Calculated properties

DFT (r2SCAN) predicts that neutral antisite tantalum on the rhodium sublattice (Ta_Rh) in hexagonal Ta4Rh3 (space group P6/mmm, #191) (28-atom supercell) has a mean outward shift of the defect site's first shell of neighbours of 0.046 Å and a largest shift of a host atom of 0.104 Å.